| Formula | Symmetry | System | Method | Net spin moment of the cell [μB] | Largest spin moment on one atom [μB] |
|---|---|---|---|---|---|
| ScGa2AlO6 | R3, no. 146 | neutral vacant Ga site (site 1 of 2), 40-atom host supercell | DFT (PBE) | 3 | 0.395 |